Calculated properties

crystal, symmetry, case, functional, result
Hf2NbTe6, C2/m, -, r²SCAN+D3(BJ), cell length a 17.84 Å; lattice constant b 3.853 Å; unit cell dimension c 8.297 Å; D_calc 7.480 g/cc; mean NN distance 2.841 Å; β (conventional cell) 108.9 degrees
C2Ge2Sc3Zr, #156, "Ti atom occupying a Sc lattice site (site 1 of 3), 1 in 12", HSEsol, density of states N(E) averaged over approximately E_F ± 0.4 eV 0.201 states/eV per atom